HSE06 on r2SCAN geometries predicts that an O atom (bonded to 3 In and 1 Zn; 2.62 Å from the defect) at an O vacancy holding two H (charge +2; as one H on metal and a hydroxyl; the missing O was bonded to 4 In; nearest metals In at 2.1 Å, In at 2.3 Å, In at 2.3 Å, In at 2.6 Å and Ga at 3.5 Å) in amorphous In-Ga-Zn-O (In:Ga:Zn = 3:1:2) (remark: such values missed their lab check; a learned potential made the glass) has a quadrupole coupling C_Q of ¹⁷O of -3.18 MHz.